First-principles data

At the r²SCAN+rVV10 level, a free-standing (100) film of 6 cation layers cut from monoclinic (P21/c) HfO2 (1×2 cell, bare) (remark: not checked against measurements) shows a surface stress along the 5.18 Å cell edge (tensile positive) of 0.77 N/m, a surface stress f_⊥ (perpendicular to the 5.18 Å cell edge, positive for tension) of -0.31 N/m and an absolute in-plane shear surface stress parallel to the 5.18 Å cell edge of 0.01 N/m.